crystal; symmetry; case; functional; atomic volume [Å³/atom]
CoAl₃; P4/mmm; -; EAM (force field); 15.2
ordered InAs₀.₈Sb₀.₂; R3m; uniaxially strained by -0.75% along [11-20]; HSE; 29.7
NaMoCl₆; R-3; uniaxially strained by +1% along [0001]; r²SCAN; 25.6
CoNiZn2; I4/mmm; -; SOGGA; 11.3